| crystal | symmetry | system | functional | remark | result |
|---|---|---|---|---|---|
| a shorted capacitor of wurtzite Al0.86B0.14N (0001) between Ti(0001) electrodes | - | 8 cation planes thick, ordered alloy with zigzag chains of the rarer cation, hcp Ti strained to fit the film, single domain | TASK on r2SCAN+rVV10 geometries | the same calculation in r2SCAN+rVV10 missed its lab check; an electrode reconstructed; an interface reacted; includes any change in the interface's bonding | change in the electron barrier on polarization switching (pointing away from the electrode minus toward it) 0.04 eV |
| alpha-Al2O3 | R-3c | nearest-neighbor Ca_Al–Y_Al pair, spin-1/2 center with charge 0 and roughly C1 symmetry | r2SCAN on HSE06 geometries | - | net spin on all the Al atoms -0.02 electrons; net spin on all the Ca atoms 0.00 electrons; net spin on all the O atoms 1.01 electrons; net spin on all the Y atoms 0.01 electrons |
| cobalt impurity at the CSL Σ3 (112)[1-10] symmetric tilt boundary in face-centred cubic rhodium | - | solute in its most stable interstitial site, area per solute 0.71 nm² | r2SCAN meta-GGA | this method missed its lab check | segregation energy from a substitutional site in bulk Rh (negative if bound) 1.38 eV |
| elementary step SiHCl3* → SiCl3* + H* on NiSi2(111) (Si termination) with CO pre-adsorbed at 7.8 per nm² | - | surface cell area 1.15 nm² | rev-vdW-DF2 | this method missed its lab check on clean surfaces' barriers; the layer has a lower arrangement that the search missed; counts from the reactant's rearranged layer; the top may be too high, as its layer is in a higher form than the reactant's; the layer is metastable; only an estimate, as no saddle converged | energy of the transition state relative to the gas-phase reactant 1.31 eV |
| amorphous-phase Ga2O3 | - | Ga atom (with a share of the trapped electrons; neighbours O at 1.90, 1.93 and 1.96 Å; nearest metal Ga at 2.43 Å; 1.86 Å from the defect) at an O vacancy holding one H (charge -1; as H on metal; the missing O was bonded to 3 Ga; nearest metals Ga at 1.9 Å, Ga at 1.9 Å, Ga at 2.0 Å, Ga at 2.6 Å and Ga at 3.2 Å) | HSE06 ΔSCF on r2SCAN geometries | not checked against measurements; a learned potential made the glass; metals trap two of the electrons; without the cell's charged background, about 0.2 eV higher per unit of positive charge | core-level Ga 2p binding-energy shift (relative to its element's mean in the defect-free film) -0.48 eV |
| HCOOH-based thermal ALD of ruthenium from [Ru(acac)2(CO)2] on Ru(0001) | - | doses: 10 Pa for 2 s then 100 Pa for 10 s, with 5 s purges, acac: acetylacetonate | a mean-field microkinetic model on optB88-vdW//rev-vdW-DF2 (worse than guessing on published processes) | this model missed its lab check; the model has no sink for the precursor's carbon, so any that stays limits growth; self-limited growth, with solid C favoured | net Ru growth per cycle (300 °C) 1.3 atoms/nm² |
| C_i at the Σ5 (210)[001] STGB in fcc Cu | - | C boundary coverage Γ = 1/(0.14 nm²), extension normal to the boundary at 0 K with the in-plane lattice clamped, bicrystal with 30 sites, least width 3.6 Å and 12 Å between adjacent boundaries | r2SCAN meta-GGA | - | mean lateral stress (at the highest normal stress, tension positive) 14.6 GPa; shear stress on the boundary plane (at the highest normal stress) 0.0 GPa |
| otherwise H-covered Si(110) | - | band of the antisymmetric deformation of GeH3 bonded to Ge (mixed with the antisymmetric deformation of GeH3 bonded to Si; 2 modes per cell) at the reacting site after the step Ge2H6(g) → GeH3* + GeH3* (at two bonded surface atoms (bare Si and bare Ge)), 1.3 nm² cell | rev-vdW-DF2 | not checked against measurements; the product may have lower forms | infrared intensity (per cell, field normal to the surface) 0.5 km/mol |
| amorphous Ga-Zn-O with Ga:Zn = 1:5 | - | O atom (bonded to 3 Zn at 1.88 to 1.90 Å), pristine, quenched model 5 | HSE06 on r2SCAN geometries | such values missed their lab check; a learned potential made the glass | quadrupole coupling C_Q of ¹⁷O 3.99 MHz |
| amorphous In-Zn-O with In:Zn = 1:2 | - | O atom (of a hydroxyl; neighbours Zn at 1.96 Å (which has 5 O), Zn at 2.02 Å (4 O), Zn at 2.03 Å (4 O); H at 0.968 Å; 0.97 Å from the defect) at interstitial H (charge +1; as a hydroxyl; nearest metals Zn at 2.5 Å, Zn at 2.6 Å, Zn at 2.6 Å, Zn at 2.7 Å and Zn at 2.9 Å), 1 eV broadening applied, energy calibrant: measured ZnO peak | LAK with a full core hole on r2SCAN geometries | such values missed their lab check; a learned potential made the glass | onset of the O K-edge absorption (where the cross-section reaches 0.25 Mb) 533.57 eV; centroid of the O K-edge absorption (over 528 to 548 eV) 539.84 eV; peak energy of the O K-edge absorption (1st of 4 peaks) 536.0 eV; peak energy of the O K-edge absorption (2nd of 4 peaks) 538.6 eV; peak energy of the O K-edge absorption (3rd of 4 peaks) 544.5 eV; peak energy of the O K-edge absorption (4th of 4 peaks) 546.4 eV |
| cleavage of the Si(OH)-Si backbond by NH2O⁻ in water at a corner of the H-capped Si10 cage model of Si(111) | - | 3 additional explicit water molecules, 1 M etchant, associative mechanism | ωB97M-V/SMD//B3LYP-D4 | this method missed its lab check | Gibbs energy barrier at 25 °C (largest rise from the reactants or any minimum reached first) 38.7 kJ/mol; log10 of the Eyring rate per bond in s⁻¹ (25 °C, 1 mol/L of etchant) 6.0 |
| an extra Co atom in densified amorphous SiO2 | - | charge -1, mean over cells' lowest sites | r2SCAN meta-GGA | this method missed its lab check; the glass is a bond-switching model | distance from Co to its nearest atom 1.90 Å |